We ran hybrid DFT (HSE06) on a (100)-oriented surface of FrGaS2 in C2/c (d_slab = 10.3 Å) and found that its mean distance to the nearest neighbour is 2.582 Å, its distance between the film's outermost nuclei is 9.218 Å and its shortest distance between two atoms is 2.260 Å.